Simulation summary

HF/a-Al2O3 (coverage 0.9 nm⁻², clean starting surface), simulation cell with a 1.11 nm² cross-section parallel to the surface
functional: r2SCAN+rVV10
remark: a rebuilt layer, which a real surface needn't reach; from a provisional projection; one patch of a glass that a learned potential made
mean F-Al ICOHP for added fluorine bonded to 1 Al: -7.61 eV
average covalent bond order ICOBI between F and Al for newly added F bonded to 1 Al: 0.65